Simulation summary

HSE06-D3(BJ)//r²SCAN+rVV10 with a CCSD(T) cluster correction gives the reaction B2H6(g) → BH3* + BH3(g) (dissociative adsorption) at two bonded surface atoms (bare Si and bare Si) on otherwise hydrogen-covered silicon (110) surface (1.25 nm² cell) (remark: not checked against measurements) a ΔE_ads before reaction (negative if bound) of -0.28 eV and an E_rxn (separated products vs. separated reactants) of 0.18 eV.
rev-vdW-DF2//r²SCAN+rVV10 predicts that the etch step (*Si)2GeF2 + HF(g) → (*Si)GeF3 + *SiH (HF breaking the Ge-Si back bond; once the site has reacted with 1 F2) on Si0.5Ge0.5(100)-(2×1), with one F on each dimer atom (at a site where one Ge atom starts bonded to F at 1.72, F at 1.77, Si at 2.39, Si at 2.40 Å, 1.22 nm² cell) (remark: not checked against measurements; one random arrangement of the alloy) has an adsorption energy of the reactant in the initial state, negative when bound of -0.45 eV and a reaction energy referenced to the separated reactants of -0.18 eV.
RPBE//r²SCAN+rVV10 predicts that the etch step (*O)3Si(OH) + H2O(g) → (*O)2Si(OH)2 + *OH (H2O breaking the Si-O back bond, with a neighbouring group of the surface as the proton's relay) on amorphous SiO2 with 4.1 OH per nm² (at the Si that starts bonded to O at 1.59, O at 1.62, O at 1.64 and O at 1.65 Å, whose 1.65 Å bond breaks, 1.45 nm² cell) (remark: not checked against measurements; one patch of a glass that a learned potential made; one site of one small amorphous model; the surface is metastable, as it has a lower form) has an energy of adsorption before reaction (negative = favourable) of -0.35 eV, a ΔE_rxn from isolated reactants to product of -0.51 eV and a net energy change from non-interacting reactants to product at the preferred site among those tested of -1.04 eV.
RPBE//r²SCAN+rVV10 predicts that the etch step (*N)SiF3 + PF5(g) → *N(PF4) + SiF4(g) (PF5 breaking the last Si-N back bond; once the site has reacted with 2 HF; the site also has a dative bond) on β-Si3N4(0001) surface with 6.0 NH2 and 6.0 NH groups per nm² (1.50 nm² cell) (remark: not checked against measurements; the reference surface relaxed to a lower form) has an adsorption energy of the reactant in the initial state, negative when bound of 0.25 eV.
HSE06-D3(BJ)//r²SCAN+rVV10 predicts that the reaction AsH3(g) → AsH2* + H* (dissociative adsorption; AsH2 goes to the In atom and H to the P atom) at the two atoms of one dimer (bare In and bare P) on mixed-dimer (2×4) reconstruction of clean InP(001) (2.77 nm² cell) (remark: not checked against measurements) has a ΔE_ads before reaction (negative if bound) of -0.65 eV and an energy of reaction, from isolated reactants to product of -1.15 eV.